Calculated properties

According to r2SCAN meta-GGA, HfV(PO4)3 (R3c) has a distance to the next valence band of 0.00 eV.